Simulation summary

Compound & Symmetry & Theory & Result \\
\hline
La5SiTe4 & I4/m & r2SCAN+rVV10 & electrons per atom (filled shells, La 5d) 2.1; electrons per atom (filled shells, La 4f) 0.2; band centre from the Fermi level (filled shells, La 4f) -2.08 eV; electrons per atom (filled shells, Si 3p) 3.0; band centre from the Fermi level (filled shells, Si 3p) -1.60 eV; electrons per atom (filled shells, Te 5s) 1.6 \\
Ca$_2$Cu$_2$ThS$_5$ & C2/m, no. 12 & r²SCAN & electrons per atom (filled shells, Cu 3d) 9.7; band centre from the valence band top (filled shells, Cu 3d) -1.98 eV; electrons per atom (filled shells, Th 6d) 2.4; electrons per atom (filled shells, Th 5f) 0.7; band centre from the valence band top (filled shells, Th 5f) -1.99 eV; electrons per atom (filled shells, S 3p) 5.0 \\
La$_2$Co$_3$Ge$_5$ & Ibam, no. 72 & r²SCAN & electrons per atom (filled shells, La 5d) 2.3; band centre from the Fermi level (filled shells, La 5d) -2.89 eV; electrons per atom (filled shells, La 4f) 0.2; band centre from the Fermi level (filled shells, La 4f) -1.74 eV; electrons per atom (filled shells, Co 3d) 7.9; band centre from the Fermi level (filled shells, Co 3d) -1.58 eV \\
Sc$_6$MgRh$_5$ & Immm, no. 71 & r²SCAN & electrons per atom (filled shells, Sc 3d) 1.8; band centre from the Fermi level (filled shells, Sc 3d) -2.32 eV; electrons per atom (filled shells, Rh 4d) 8.4; band centre from the Fermi level (filled shells, Rh 4d) -2.80 eV \\
MgGa$_6$Sn & P4/mmm, no. 123 & r²SCAN & electrons per atom (filled shells, Sn 5p) 2.2; band centre from the Fermi level (filled shells, Sn 5p) -4.00 eV \\
Ce$_2$Rh$_3$Sn$_5$ & Cmc2$_1$, no. 36 & r²SCAN & electrons per atom (filled shells, Sn 5s) 1.3; band centre from the Fermi level (filled shells, Sn 5s) -7.54 eV; electrons per atom (filled shells, Sn 5p) 2.5; band centre from the Fermi level (filled shells, Sn 5p) -2.95 eV \\
Sc$_6$P$_2$OS$_3$ & C2/m, no. 12 & r²SCAN & electrons per atom (filled shells, S 3p) 4.8; band centre from the Fermi level (filled shells, S 3p) -5.24 eV \\
LiCrN2 & Pna21 & r²SCAN & electrons per atom (filled shells, Cr 3d) 4.2; band centre from the Fermi level (filled shells, Cr 3d) -4.01 eV; electrons per atom (filled shells, N 2p) 4.1; band centre from the Fermi level (filled shells, N 2p) -3.79 eV \\
AuTi3S6 & R-3 & r²SCAN & electrons per atom (filled shells, Au 5d) 9.5; band centre from the Fermi level (filled shells, Au 5d) -4.31 eV; electrons per atom (filled shells, Ti 3d) 2.7; band centre from the Fermi level (filled shells, Ti 3d) -3.57 eV; electrons per atom (filled shells, S 3p) 4.6; band centre from the Fermi level (filled shells, S 3p) -3.91 eV \\
KCa$_2$AtO$_6$ & R3, no. 146 & r²SCAN & electrons per atom (filled shells, K 3p) 6.0; band centre from the valence band top (filled shells, K 3p) -11.07 eV; electrons per atom (filled shells, At 6p) 1.5; band centre from the valence band top (filled shells, At 6p) -4.87 eV; electrons per atom (filled shells, O 2p) 5.1; band centre from the valence band top (filled shells, O 2p) -1.48 eV \\
CsPbVSe4 & P21/m & r2SCAN+rVV10 & electrons per atom (filled shells, Cs 5p) 6.0; band centre from the valence band top (filled shells, Cs 5p) -7.74 eV; electrons per atom (filled shells, Pb 6s) 1.9; band centre from the valence band top (filled shells, Pb 6s) -6.86 eV; electrons per atom (filled shells, Pb 6p) 1.5; electrons per atom (filled shells, V 3d) 3.8 \\
La$_2$TaMoN$_5$ & P2$_1$, no. 4 & r²SCAN & electrons per atom (filled shells, La 5d) 1.4; band centre from the Fermi level (filled shells, La 5d) -4.09 eV; electrons per atom (filled shells, La 4f) 0.2; band centre from the Fermi level (filled shells, La 4f) -3.05 eV; electrons per atom (filled shells, Ta 5d) 2.8; band centre from the Fermi level (filled shells, Ta 5d) -4.60 eV \\
KSbTeO6 & P312 & r²SCAN & electrons per atom (filled shells, K 3p) 6.0; band centre from the valence band top (filled shells, K 3p) -9.90 eV; electrons per atom (filled shells, Sb 5s) 0.7; band centre from the valence band top (filled shells, Sb 5s) -7.41 eV; electrons per atom (filled shells, Sb 5p) 1.1; band centre from the valence band top (filled shells, Sb 5p) -3.92 eV \\
Na$_2$Tl$_3$GaI$_6$ & C2/m, no. 12 & r2SCAN+rVV10 & electrons per atom (filled shells, Tl 6s) 2.0; band centre from the valence band top (filled shells, Tl 6s) -4.51 eV; electrons per atom (filled shells, Tl 6p) 0.9; electrons per atom (filled shells, Ga 4s) 2.0; band centre from the valence band top (filled shells, Ga 4s) -3.48 eV; electrons per atom (filled shells, Ga 4p) 1.1 \\
EuPtGe & P2$_1$3, no. 198 & r²SCAN & electrons per atom (filled shells, Ge 4s) 1.4; band centre from the Fermi level (filled shells, Ge 4s) -9.09 eV; electrons per atom (filled shells, Ge 4p) 2.9; band centre from the Fermi level (filled shells, Ge 4p) -3.22 eV \\
FePdSi & P4/nmm, no. 129 & r²SCAN & electrons per atom (filled shells, Fe 3d) 6.9; band centre from the Fermi level (filled shells, Fe 3d) -2.77 eV; electrons per atom (filled shells, Pd 4d) 9.3; band centre from the Fermi level (filled shells, Pd 4d) -4.08 eV; electrons per atom (filled shells, Si 3p) 3.0; band centre from the Fermi level (filled shells, Si 3p) -4.60 eV \\
Sr$_5$Al$_2$Bi & I4/mcm, no. 140 & r²SCAN & electrons per atom (filled shells, Al 3p) 3.2; band centre from the Fermi level (filled shells, Al 3p) -1.09 eV; electrons per atom (filled shells, Bi 6s) 1.9; band centre from the Fermi level (filled shells, Bi 6s) -10.62 eV; electrons per atom (filled shells, Bi 6p) 4.9; band centre from the Fermi level (filled shells, Bi 6p) -2.14 eV \\
Ac4RhPtBr2 & P2/m & r2SCAN+rVV10 & electrons per atom (filled shells, Pt 5d) 8.7; band centre from the Fermi level (filled shells, Pt 5d) -4.01 eV; electrons per atom (filled shells, Br 4p) 5.3; band centre from the Fermi level (filled shells, Br 4p) -5.85 eV \\
BaCuAl2 & Cmcm & r²SCAN & electrons per atom (filled shells, Ba 5p) 6.0; band centre from the Fermi level (filled shells, Ba 5p) -13.87 eV; electrons per atom (filled shells, Cu 3d) 9.7; band centre from the Fermi level (filled shells, Cu 3d) -3.59 eV; electrons per atom (filled shells, Al 3p) 2.7; band centre from the Fermi level (filled shells, Al 3p) -2.54 eV \\
LaFe4Ge6 & I-42m & r²SCAN & electrons per atom (filled shells, Ge 4s) 1.5; band centre from the Fermi level (filled shells, Ge 4s) -8.81 eV; electrons per atom (filled shells, Ge 4p) 2.7; band centre from the Fermi level (filled shells, Ge 4p) -3.53 eV \\
La$_2$Pt$_3$Sn$_5$ & Cmc2$_1$, no. 36 & r²SCAN & electrons per atom (filled shells, Sn 5s) 1.4; band centre from the Fermi level (filled shells, Sn 5s) -7.89 eV; electrons per atom (filled shells, Sn 5p) 2.6; band centre from the Fermi level (filled shells, Sn 5p) -3.61 eV \\
YSbTe & I4/mmm, no. 139 & r2SCAN+rVV10 & electrons per atom (filled shells, Te 5p) 4.5; band centre from the Fermi level (filled shells, Te 5p) -2.51 eV \\
Ag4Au2Ga & P-1 & r²SCAN & electrons per atom (filled shells, Ag 4d) 9.8; band centre from the Fermi level (filled shells, Ag 4d) -4.86 eV; electrons per atom (filled shells, Au 5d) 9.7; band centre from the Fermi level (filled shells, Au 5d) -4.54 eV; electrons per atom (filled shells, Ga 4s) 1.5; band centre from the Fermi level (filled shells, Ga 4s) -6.34 eV \\
Li$_3$Cm(BO$_3$)$_2$ & P2$_1$/c, no. 14 & r²SCAN & electrons per atom (filled shells, O 2p) 5.0; band centre from the valence band top (filled shells, O 2p) -3.17 eV \\
Mg2FeF6 & P42/mnm & r2SCAN+U & electrons per atom (filled shells, Fe 3d) 6.1; band centre from the valence band top (filled shells, Fe 3d) -3.23 eV; electrons per atom (filled shells, F 2p) 5.8; band centre from the valence band top (filled shells, F 2p) -5.26 eV \\
W$_4$Ir$_5$Ga & P4/mmm, no. 123 & r²SCAN & electrons per atom (filled shells, Ga 4p) 2.3; band centre from the Fermi level (filled shells, Ga 4p) -5.33 eV \\
TlCdPuBr$_6$ & P$\bar{3}$1c, no. 163 & r2SCAN+U & electrons per atom (filled shells, Tl 6s) 2.0; band centre from the valence band top (filled shells, Tl 6s) -3.68 eV; electrons per atom (filled shells, Tl 6p) 0.7; electrons per atom (filled shells, Cd 4d) 10; band centre from the valence band top (filled shells, Cd 4d) -7.74 eV; electrons per atom (filled shells, Pu 6d) 1.8 \\
V2FeRh & Pmma & r²SCAN & electrons per atom (filled shells, V 3d) 3.9; band centre from the Fermi level (filled shells, V 3d) -2.31 eV; electrons per atom (filled shells, Fe 3d) 6.7; band centre from the Fermi level (filled shells, Fe 3d) -3.10 eV; electrons per atom (filled shells, Rh 4d) 8.3; band centre from the Fermi level (filled shells, Rh 4d) -3.47 eV \\
LiCuInF$_6$ & P4$_2$nm, no. 102 & r2SCAN+U & electrons per atom (filled shells, Cu 3d) 9.1; band centre from the valence band top (filled shells, Cu 3d) -2.90 eV; electrons per atom (filled shells, In 5s) 0.4; band centre from the valence band top (filled shells, In 5s) -5.43 eV; electrons per atom (filled shells, In 5p) 0.5; band centre from the valence band top (filled shells, In 5p) -3.84 eV \\
Y$_3$Mg$_3$PdCuAl & P$\bar{6}$, no. 174 & r²SCAN & electrons per atom (filled shells, Y 4d) 2.2; band centre from the Fermi level (filled shells, Y 4d) -1.67 eV; electrons per atom (filled shells, Pd 4d) 9.3; band centre from the Fermi level (filled shells, Pd 4d) -3.44 eV; electrons per atom (filled shells, Cu 3d) 9.8; band centre from the Fermi level (filled shells, Cu 3d) -3.05 eV \\
CuGeO$_3$ & Pbam, no. 55 & r2SCAN+U & electrons per atom (filled shells, Cu 3d) 9.2; band centre from the valence band top (filled shells, Cu 3d) -3.23 eV; electrons per atom (filled shells, Ge 4s) 0.5; band centre from the valence band top (filled shells, Ge 4s) -7.93 eV; electrons per atom (filled shells, Ge 4p) 1.0; band centre from the valence band top (filled shells, Ge 4p) -4.81 eV \\
Sr$_2$AgGa$_4$Al$_3$ & P$\bar{4}$m2, no. 115 & r²SCAN & electrons per atom (filled shells, Al 3p) 2.3; band centre from the Fermi level (filled shells, Al 3p) -3.24 eV \\